NaLi₂Fe₃O₆ (C2/m, #12)
functional: HSE06
remark: doubtful: the cell and its end members may not have kept one structure
alloy formation enthalpy from the R-3m parent compounds NaFeO₂ and LiFeO₂: 20.21 meV per atom

Na2LiFe3O6 (C2/m)
functional: PBEsol
remark: doubtful: the cell and its end members may not have kept one structure
alloy formation enthalpy from the R-3m parent compounds NaFeO₂ and LiFeO₂: -19.15 meV per atom